1. Ti2TaCo3 (Cm), -2.4% uniaxial strain along [001]: r²SCAN lattice constant a 11.33 Å, lattice constant b 3.739 Å, lattice constant c 7.548 Å, density 9.423 g/cm³, mean distance to the nearest neighbour 2.447 Å, shortest distance from Co to its first shell of neighbours 2.361 Å